{"formula": "Na2SrCdCl6", "sg": "Fm-3m, #225", "xc": "MACE-MPA-0 (machine-learned potential)", "softest optical mode frequency at q = 0 (negative if unstable) [cm⁻¹]": -106.8}
{"formula": "Ca2AgCuAs2", "sg": "P-6m2", "case": "on the lattice of Sr2AgCuAs2", "xc": "DFT-PBEsol", "softest optical mode frequency at q = 0 (negative if unstable) [cm⁻¹]": 41.43}
{"formula": "BaY2O4", "sg": "Fd-3m, #227", "xc": "r²SCAN+D3(BJ)-ATM", "softest optical mode frequency at q = 0 (negative if unstable) [cm⁻¹]": 110.2, "orientationally averaged electronic relative permittivity ε_r,∞": 3.656, "zero-frequency electronic refractive index (directional average)": 1.912, "extraordinary minus ordinary refractive index": 0.000}
{"formula": "EuAgTeF", "sg": "P4/nmm, #129", "xc": "hybrid DFT (HSE06)", "softest optical mode frequency at q = 0 (negative if unstable) [cm⁻¹]": 49.34}
{"formula": "SiC", "sg": "Imm2", "case": "at 4 GPa", "xc": "PET-MAD-S 1.6 (machine-learned potential)", "softest optical mode frequency at q = 0 (negative if unstable) [cm⁻¹]": 334.5}
{"formula": "MgNi", "sg": "P4/mmm, #123", "xc": "HISS", "softest optical mode frequency at q = 0 (negative if unstable) [cm⁻¹]": 270.7}
{"formula": "YLuV2O8", "sg": "I-4m2, #119", "xc": "hybrid DFT (HSE06)", "softest optical mode frequency at q = 0 (negative if unstable) [cm⁻¹]": 106.5}
{"formula": "HfSeTe", "sg": "P3m1, #156", "case": "uniaxial strain ε = +1.2% along [11-20]", "xc": "r²SCAN+D3(BJ)", "softest optical mode frequency at q = 0 (negative if unstable) [cm⁻¹]": 16.58}